Calculated properties

crystal  case  method  remark  log10 of the reactive sticking coefficient at 300 °C, neglecting site blocking by the layer
reaction Ru(PhEt)(chd)* → Ru(PhEt)* + chd* on Ru(10-15) precovered with 11.8 H per nm²  1.69 nm² cell, PhEt: ethylbenzene, chd: 1,3-cyclohexadiene  harmonic transition-state theory on optB88-vdW//rev-vdW-DF2  the same calculation in rev-vdW-DF2 missed its lab check on clean surfaces' barriers; the barrier may be far too high, as the top wasn't joined to the reactant; any barrier to entering the layer is left out; no saddle, as the path falls straight to the products; may be too fast, as any rise to the separated fragments isn't counted  0.0
H₂O* → OH* + H* on Ir(111) at a MeCp precoverage of 1.9 nm⁻²  in-plane cell area 1.61 nm²  harmonic transition-state theory on rev-vdW-DF2  this method missed its lab check on clean surfaces' barriers; any barrier to entering the layer is left out  -4.5